{"formula": "SnSeHBr", "sg": "R3m", "xc": "vdW-DF2", "remark": "without LO-TO splitting", "maximum zone-center phonon frequency (no LO-TO splitting) [1/cm]": 660}
{"formula": "BaAg2Pd", "sg": "Cmcm", "xc": "GAM", "calculated band gap [eV]": 0.00}